compound, space group, system, theory, remark, result
Nb3 Ni1, "Pm-3n, #223", "substitutional platinum on the nickel site, substitution level 1/8", DFT (LDA), doubtful: it includes the strain energy of another functional's geometry, substitutional energy -1.40 eV
Al2 C2 Hf3 Ta1, "P3m1, #156", "substitutional zirconium on the hafnium site (site 2 of 3), substitution level 1/12", DFT-PBEsol, -, D(E) averaged from about 0.4 eV below to about 0.4 eV above EF 0.335 states/eV per atom